Simulation summary

Calculations on monoclinic Na₁₅Au(CN₂)₈ (Cm) (nonmagnetic calculation) with DFT-r2SCAN yield a density of 2.72 g/cm³ and a cohesive energy of 4.42 eV/atom.

Calculations on the (0001) rhombohedral Pd₂CuAg surface (R3̄m) with r2SCAN+rVV10 yield a surface energy of 1.55 J/m².

With DFT-r2SCAN, we obtain for Sr2GdRuO6 (P21/c) an energy of formation of -2.70 eV per atom.

Calculations on PtAlO2 (R-3m) with DFT (LDA) yield a volume of 10.1 Å³ per atom.

Calculations on tetragonal NbCoAl (P4₁22) with DFT-r2SCAN yield a density of 6.99 g/cm³, an energy above competing phases of 73 meV/atom, a cohesive energy of 5.30 eV/atom and a states at Fermi level of 0.65 per eV per atom.

With DFT-r2SCAN, we obtain for Sc8RhTi31N40 (P4/m) (no spin) a volume of 9.8 Å³ per atom.

With DFT-r2SCAN, we obtain for monoclinic Sr₅Bi₂SnO₁₂ (P2₁/c) a net moment of 0.00 μB per atom.

Calculations on tetragonal RuNbO₄ (I4₁md) with DFT-r2SCAN yield a calculated band gap of 0.00 eV.

With DFT-r2SCAN, we obtain for hexagonal PdReN₂ (P6̄m2) a bulk modulus of 291 GPa.

Calculations on a neutral nickel vacancy defect in monoclinic Ni₁₃FeO₁₄ (C2/m) (Ni-rich limit) with r2SCAN+U yield a defect formation energy of 0.72 eV.

Calculations on triclinic cobalt(II) pyrovanadate (Co₂V₂O₇) (P1̄) with DFT-r2SCAN yield an overpotential of oxygen evolution of 0.33 V, a free energy of the step from OH to O of 1.56 eV, a free energy of adsorbed OH of 1.30 eV and a distance from 1.6 eV of the free energy of the step from OH to O of 0.04 eV.

Calculations on tetragonal Fe₂Co₃Pd₅ (P4/mmm) with DFT-r2SCAN yield a density of 10.33 g/cm³, an energy above competing phases of 44 meV/atom, a cohesive energy of 4.48 eV/atom and a states at Fermi level of 0.85 per eV per atom.

With DFT-r2SCAN, we obtain for monoclinic NaTaSiO₅ (C2/c) a bulk modulus of 105 GPa.

Calculations on orthorhombic CaTi₄Sn₃O₁₂ (Pmmn) with DFT-HSE06 yield a calculated least direct gap of 2.81 eV.

With r2SCAN+rVV10, we obtain for trigonal La₃BiS₂ (P3̄m1) a density of 6.67 g/cm³, an energy above competing phases of 58 meV/atom, a cohesive energy of 5.59 eV/atom and a states at Fermi level of 0.43 per eV per atom.

Calculations on trigonal InSbSe (P3m1) with DFT-HSE06 yield a calculated band gap of 0.37 eV.

With DFT-r2SCAN, we obtain for tetragonal Co₃Rh₃Al₂ (P4/mmm) (elements: metals) an energy of the cheapest swap of two unlike atoms of 0.78 eV.

Calculations on orthorhombic KBaSrLaTi₄O₁₂ (Amm2) with DFT-HSE06 yield a calculated band gap of 3.49 eV.

With DFT-r2SCAN, we obtain for monoclinic Co₅Ga₄Sb₂ (C2/m) a net moment of 0.00 μB per atom.

With optB86b-vdW, we obtain for GaGeS (R-3m) a density of 4.28 g/cm³ and an energy above competing phases of 50 meV/atom.

Calculations on tetragonal CsTa₁₄Nb₄W₁₆S₄ (P4/mmm) with DFT-r2SCAN yield an elongation of the equilibrium shape of 1, a flatness of the equilibrium shape of 8.73, a share of the equilibrium shape on its main form of face of 82 %, a mean surface energy of the equilibrium shape of 0.64 J/m² and a sphericity of the equilibrium shape of 0.47.

Calculations on trigonal GaHfN₂ (P3m1) with DFT-r2SCAN yield a volume of 12.0 Å³ per atom.

With the study of a defect (r2SCAN, against HSE06's band edges), we obtain for gallium replacing germanium in monoclinic copper germanium sulphide (Cc) a defect's formation energy in mid-gap, under the growth that favours it of 0.21 eV.

With DFT-r2SCAN, we obtain for SrCu2Al3 (P6/mmm) an energy of formation of -0.32 eV per atom.